optB88-vdW//rev-vdW-DF2 run on reaction SiH3N(CH3)2* → SiH2N(CH3)2* + H* on Co/Si-terminated CoSi(100) precovered with 1.3 iPr-amd per nm², 1.56 nm² cell, iPr-amd: N,N'-diisopropylacetamidinate (remark: the same calculation in rev-vdW-DF2 missed its lab check on clean surfaces' barriers) finished: energy of the activated complex relative to the reactant in the gas phase = -1.12 eV
r2SCAN run on antipolar orthorhombic (Pbca) ZrO2 with Ce on 6.25% of the cation sites, clamped to the polar phase's (111) plane at -3% biaxial strain, in its own lowest orientation, one quasi-random Zr30Ce2O64 cell (remark: not checked against measurements) finished: smallest of the three pseudocubic lattice parameters = 5.030 Å, second-longest pseudocubic lattice parameter = 5.070 Å, largest of the three pseudocubic cell lengths = 5.229 Å
scalar-relativistic MP2 run on chlorine–xenon neutral-atom pair in isolation, zero of energy at infinitely separated atoms, lowest electronic state obtained (remark: not checked against measurements) finished: pair potential V(r) at r = 0.4 Å = 2998.6 eV, pair potential V(r) at r = 0.45 Å = 2186.7 eV, pair potential V(r) at r = 0.5 Å = 1645.9 eV, pair potential V(r) at r = 0.6 Å = 975.1 eV, pair potential V(r) at r = 0.7 Å = 590.4 eV, pair potential V(r) at r = 0.8 Å = 379.8 eV
RPBE//r²SCAN+rVV10 run on initially bare α-quartz SiO2(0001), closed by siloxane bridges, after adsorbing 2.8 HCl per nm², removal of one surface atom as SiCl4(g), 1.44 nm² cell (remark: not checked against measurements; a rebuilt layer, which a real surface needn't reach; an upper bound) finished: minimum removal energy over the sites sampled, any ligands coming from the surface = 5.21 eV